Crystal  Space group  experiment  Functional  Enthalpy of formation [eV atom⁻¹]
Bi1 Hf1  Cmcm, no. 63  -  rev-vdW-DF2  -0.21
β-GaS  P6<sub>3</sub>/mmc, no. 194  formation enthalpy -194.1 kJ/mol (298 K)  r²SCAN+rVV10  -0.77